Simulation summary

DFT (r2SCAN) predicts that YZrSi<sub>2</sub> (Amm2, #38) has a closest Si–Si contact distance of 2.48 angstrom, a minimum zirconium–silicon bond distance d<sub>min</sub> of 2.82 angstrom and a minimum yttrium–silicon bond distance d<sub>min</sub> of 2.83 angstrom.

hybrid DFT (HSE06) gives Rb<sub>3</sub>MgPa<sub>3</sub>S<sub>8</sub> (R-3m, #166) a computed bandgap E<sub>g</sub> for a single spin orientation of 3.45 eV.

r2SCAN+rVV10 predicts that C<sub>12</sub>H<sub>11</sub>Cl<sub>3</sub>N<sub>3</sub>Ru (P-1, #2) has an average QTAIM charge of Ru of 1.41 e, an average QTAIM charge of C of 0.25 e, an average QTAIM charge of N of -1.30 e, an average QTAIM charge of H of 0.11 e and an average QTAIM charge of Cl of -0.57 e.

DFT (r2SCAN) predicts that AcScPd<sub>2</sub>Ga<sub>2</sub> (P-3m1, #164) has a minimum palladium–gallium bond distance d<sub>min</sub> of 2.59 angstrom, a minimum scandium–gallium bond distance d<sub>min</sub> of 2.92 angstrom and a minimum actinium–palladium bond distance d<sub>min</sub> of 3.42 angstrom.

DFT (r2SCAN) predicts that Y<sub>5</sub>ZrIn<sub>6</sub> (C2/m, #12) has a minimum zirconium–indium bond distance d<sub>min</sub> of 3.20 angstrom and a minimum yttrium–indium bond distance d<sub>min</sub> of 3.24 angstrom.

r2SCAN with spin–orbit coupling gives KTlTeO<sub>3</sub> (P-3, #147) a SOC-induced valence-band spin splitting of 0.00 meV, a linear spin-splitting coefficient for holes of 0.00 eV Å, a conduction-band spin splitting Δ<sub>c</sub> of 0.00 meV and a spin-splitting coefficient α for conduction electrons of 0.00 eV Å.

r2SCAN+rVV10 gives C<sub>5</sub>H<sub>12</sub>Br<sub>3</sub>Cu<sub>2</sub>N (P-1, #2) a Bader volume averaged over N sites of 10.1 Å3, a Bader volume averaged over H sites of 6.1 Å3, a Bader volume averaged over Cu sites of 14.7 Å3, a Bader volume averaged over C sites of 8.3 Å3 and a Bader volume averaged over Br sites of 33.9 Å3.

hybrid DFT (HSE06) predicts that Tl<sub>2</sub>CuMnS<sub>4</sub> (Fddd, #70) has a computed bandgap of 1.0 eV.

r2SCAN+rVV10 predicts that C13H13NO4 (C2) has a per-atom electron population of the occupied N(2p) states of 1.9 and a N 2p-band center vs. VBM (occupied states) of -7.72 eV.

r2SCAN+rVV10 gives Ba<sub>2</sub>BiS<sub>3</sub> (Immm, #71) a plasma frequency of 2.30 eV, a Fermi-surface rms average of v<sub>F</sub> of 8.33 ×10⁵ m/s, a ρ<sub>0</sub> × λ of 78.3 ×10⁻¹⁶ Ω m², a lowest plasma frequency ω<sub>p</sub> of 0.12 eV, a highest plasma frequency ω<sub>p</sub> in any direction of 3.63 eV and a ρ × λ (best axis) of 31.4 ×10⁻¹⁶ Ω m².

r2SCAN+rVV10 gives Rb<sub>3</sub>In<sub>2</sub>Bi<sub>3</sub> (Cmcm, #63) a minimum indium–bismuth bond distance d<sub>min</sub> of 3.02 angstrom and a minimum rubidium–bismuth bond distance d<sub>min</sub> of 3.49 angstrom.

DFT (r2SCAN) predicts that Ac<sub>2</sub>Ir<sub>5</sub>B<sub>4</sub> (Fmmm, #69) has an Ac-site V<sub>zz</sub> of -51.8 ×10²¹ V/m², an asymmetry parameter η of the Ac EFG tensor of 0.76, a B-site V<sub>zz</sub> of 0.55 ×10²¹ V/m², an asymmetry parameter η of the B EFG tensor of 0.65, an abs(C<sub>Q</sub>) for B of 0.541 MHz and a max. NQR freq. (B) of 0.289 MHz.